Q: What does ωB97M-V/SMD//B3LYP-D4 give for the intermediate in the aqueous cleavage of the Si-N bond of Si(CH3)3-NHSiH3 (a cluster model of SiCN) by acid hydrolysis with H3O⁺ (3 further explicit waters, etchant at 1 mol/L, associative path; at this point: adduct)?
A: The Si(central)–N(leaving) Wiberg index is 0.36, the IAO charge on the central Si atom is 1.47 e, the IAO atomic charge on the departing N atom is -0.94 e and the Wiberg bond order of the new Si–O bond is 0.35.